Computed values

compound & case & method & remark & reaction energy of the ligand's uptake [eV] \\
\hline
YF3(010) & reaction YBr2* + F* + SiBr4(g) → YBr3* + SiFBr3(g) at a top Y atom (originally bonded to 8 F), 1.66 nm² cell & r²SCAN+rVV10 & not checked against measurements & -0.43 \\